Computed values

Within hybrid DFT (HSE06), Li2Cr2O7 (Fdd2) is found to have a calculated band gap of 3.65 eV.
AgBi2O6 (C2/m) was studied in hybrid DFT (HSE06), where its calculated band gap equals 1.09 eV.
Within DFT (r2SCAN), Os2FeSb (Fm-3m) is found to have a calculated band gap of 0.00 eV.
Tb4As2Se3 (Cm) was studied in r²SCANh (remark: 4f levels left out), where its calculated band gap equals 0.85 eV.
SrY2Ga2O5S2 (I4/mmm) was studied in r²SCAN+rVV10, where its calculated band gap equals 2.87 eV.
AuInO2 (R-3m) was studied in hybrid DFT (HSE06), where its calculated band gap equals 1.04 eV.
Within hybrid DFT (HSE06), AlTiO3F (P42/m) is found to have a calculated band gap of 4.01 eV.
Tl4ScIn3S8 (Cc) was studied in r²SCAN+rVV10, where its calculated band gap equals 2.15 eV.
LiNb6O12 (P-1) was studied in hybrid DFT (HSE06), where its calculated band gap equals 0.00 eV.
Within DFT (r2SCAN), La3InO6 (Ia-3) is found to have a calculated band gap of 2.10 eV.
Zn3Ti2Se3S4 (P-3) was studied in hybrid DFT (HSE06), where its calculated band gap equals 0.97 eV.
ZrW2N4 (Pbcn) was studied in hybrid DFT (HSE06), where its calculated band gap equals 1.23 eV.
Within hybrid DFT (HSE06), Zn2SI2 (P3m1) is found to have a calculated band gap of 1.07 eV.
BiHf17Sn6O48 (P2) was studied in hybrid DFT (HSE06), where its calculated band gap equals 1.87 eV.
Within DFT (r2SCAN), ZnGa3Ge2As3Te (P-3m1) is found to have a calculated band gap of 0.00 eV.
Within hybrid DFT (HSE06), Cr5N6 (P63/mcm) is found to have a calculated band gap of 0.30 eV.